DFT results

crystal & space group & functional & result & experimental value \\
\hline
TiO & Fm-3m & r²SCAN+rVV10 & mass density 5.42 g/cc; atomization energy per atom 6.46 eV/atom; density of states at the Fermi level 0.507 per eV per atom & density = 4.88 g/cm³ (cubic NaCl type), cohesive energy = 6.4335 eV per atom (cubic, 0 K) \\
NaMn2F6 & P42nm & r²SCAN+U & mass density 3.52 g/cc & - \\
cubic FeMg$_{3}$S$_{4}$ & Pm-3m & DFT (r2SCAN) & mass density 3.12 g/cc; atomization energy per atom 4.02 eV/atom & - \\
Ba3Al7 & Cmcm & DFT (r2SCAN) & mass density 3.38 g/cc; atomization energy per atom 3.37 eV/atom; density of states at the Fermi level 0.616 per eV per atom & - \\
tetragonal FeMn$_{2}$O$_{6}$ & P4$_{2}$/mnm & r²SCAN+U & mass density 5.09 g/cc & - \\
orthorhombic La$_{5}$Ni$_{2}$Sn & Fmmm & DFT (r2SCAN) & mass density 6.87 g/cc; ΔE vs. competing phases 82 meV/atom; atomization energy per atom 4.39 eV/atom; density of states at the Fermi level 0.79 per eV per atom & - \\
tetragonal CsK$_{2}$MnO$_{4}$ & I-42m & r²SCAN+U & mass density 3.47 g/cc & - \\
monoclinic OsPS & P2$_{1}$/c & DFT (r2SCAN) & mass density 9.23 g/cc; ΔE vs. competing phases -17 meV/atom; atomization energy per atom 5.39 eV/atom & density = 9.24 g/cm³ (arsenopyrite type, 298 K, X-ray density) \\